Calculated properties

1. Y2Co17H3 (space group R-3m): DFT (r2SCAN) free-carrier plasma frequency 2.97 eV, vF,rms 2.20 ×10⁵ m/s, ρλ 19.7 ×10⁻¹⁶ Ω m², lowest plasma frequency ωp 2.84 eV, largest principal value of ωp 3.19 eV, ρ0λ along the best axis 17.0 ×10⁻¹⁶ Ω m²
2. CuPd2Mo (space group P4/mmm): DFT (r2SCAN) free-carrier plasma frequency 6.19 eV, vF,rms 6.38 ×10⁵ m/s, ρλ 8.75 ×10⁻¹⁶ Ω m², lowest plasma frequency ωp 5.65 eV, largest principal value of ωp 6.44 eV, ρ0λ along the best axis 8.08 ×10⁻¹⁶ Ω m²
3. Co8ZrY3 (space group R3m): DFT (r2SCAN) free-carrier plasma frequency 2.82 eV, vF,rms 2.15 ×10⁵ m/s, ρλ 16.7 ×10⁻¹⁶ Ω m², lowest plasma frequency ωp 2.64 eV, largest principal value of ωp 2.91 eV, ρ0λ along the best axis 15.6 ×10⁻¹⁶ Ω m²
4. Hf6In2Al (space group P-62m): DFT (r2SCAN) free-carrier plasma frequency 3.77 eV, vF,rms 4.63 ×10⁵ m/s, ρλ 16.4 ×10⁻¹⁶ Ω m², lowest plasma frequency ωp 1.79 eV, largest principal value of ωp 6.03 eV, ρ0λ along the best axis 6.62 ×10⁻¹⁶ Ω m²
5. Pt2BiO6 (space group P-31m): DFT (r2SCAN) free-carrier plasma frequency 2.31 eV, vF,rms 3.33 ×10⁵ m/s, ρλ 33.4 ×10⁻¹⁶ Ω m², lowest plasma frequency ωp 1.90 eV, largest principal value of ωp 2.97 eV, ρ0λ along the best axis 22.4 ×10⁻¹⁶ Ω m²
6. In3Au4Ag2 (space group C2/m): DFT (r2SCAN) free-carrier plasma frequency 6.40 eV, vF,rms 10.8 ×10⁵ m/s, ρλ 13.7 ×10⁻¹⁶ Ω m², lowest plasma frequency ωp 5.97 eV, largest principal value of ωp 7.14 eV, ρ0λ along the best axis 11.2 ×10⁻¹⁶ Ω m²
7. Y2HfN3 (space group P-3m1): DFT (r2SCAN) free-carrier plasma frequency 5.17 eV, vF,rms 8.79 ×10⁵ m/s, ρλ 16.5 ×10⁻¹⁶ Ω m², lowest plasma frequency ωp 4.45 eV, largest principal value of ωp 5.49 eV, ρ0λ along the best axis 14.8 ×10⁻¹⁶ Ω m²
8. ordered Ag3In1.5Al0.5 (space group P21/m): DFT (r2SCAN) free-carrier plasma frequency 6.17 eV, vF,rms 9.41 ×10⁵ m/s, ρλ 13.1 ×10⁻¹⁶ Ω m², lowest plasma frequency ωp 5.73 eV, largest principal value of ωp 6.67 eV, ρ0λ along the best axis 11.7 ×10⁻¹⁶ Ω m²
9. AlGa3PtNi3 (space group R3): DFT (r2SCAN) free-carrier plasma frequency 3.06 eV, vF,rms 4.12 ×10⁵ m/s, ρλ 22.3 ×10⁻¹⁶ Ω m², lowest plasma frequency ωp 3.02 eV, largest principal value of ωp 3.08 eV, ρ0λ along the best axis 22.1 ×10⁻¹⁶ Ω m²
10. Ba2Ca3Pt4 (space group P21/c): DFT (r2SCAN) free-carrier plasma frequency 1.94 eV, vF,rms 3.21 ×10⁵ m/s, ρλ 45.8 ×10⁻¹⁶ Ω m², lowest plasma frequency ωp 1.79 eV, largest principal value of ωp 2.16 eV, ρ0λ along the best axis 37.8 ×10⁻¹⁶ Ω m²
11. Ga3Fe5Ge2 (space group Cmcm): DFT (r2SCAN) free-carrier plasma frequency 3.04 eV, vF,rms 3.70 ×10⁵ m/s, ρλ 21.3 ×10⁻¹⁶ Ω m², lowest plasma frequency ωp 1.91 eV, largest principal value of ωp 4.18 eV, ρ0λ along the best axis 12.2 ×10⁻¹⁶ Ω m²
12. Ca4IrIn (space group C2/c): DFT (r2SCAN) free-carrier plasma frequency 2.24 eV, vF,rms 3.90 ×10⁵ m/s, ρλ 40.6 ×10⁻¹⁶ Ω m², lowest plasma frequency ωp 2.08 eV, largest principal value of ωp 2.43 eV, ρ0λ along the best axis 35.4 ×10⁻¹⁶ Ω m²
13. Pd6La2As (space group R-3m): DFT (r2SCAN) free-carrier plasma frequency 3.44 eV, vF,rms 3.79 ×10⁵ m/s, ρλ 17.3 ×10⁻¹⁶ Ω m², lowest plasma frequency ωp 3.13 eV, largest principal value of ωp 3.98 eV, ρ0λ along the best axis 14.1 ×10⁻¹⁶ Ω m²
14. GaLaCa (space group Cmcm): DFT (r2SCAN) free-carrier plasma frequency 1.94 eV, vF,rms 3.04 ×10⁵ m/s, ρλ 44.8 ×10⁻¹⁶ Ω m², lowest plasma frequency ωp 1.39 eV, largest principal value of ωp 2.37 eV, ρ0λ along the best axis 32.1 ×10⁻¹⁶ Ω m²
15. Sn2CoTb (space group P-1): DFT (r2SCAN) free-carrier plasma frequency 1.83 eV, vF,rms 3.17 ×10⁵ m/s, ρλ 50.1 ×10⁻¹⁶ Ω m², lowest plasma frequency ωp 1.33 eV, largest principal value of ωp 2.17 eV, ρ0λ along the best axis 37.1 ×10⁻¹⁶ Ω m²
16. Cu2BaS3 (space group Immm): DFT (r2SCAN) free-carrier plasma frequency 3.82 eV, vF,rms 4.85 ×10⁵ m/s, ρλ 18.1 ×10⁻¹⁶ Ω m², lowest plasma frequency ωp 2.04 eV, largest principal value of ωp 5.68 eV, ρ0λ along the best axis 9.53 ×10⁻¹⁶ Ω m²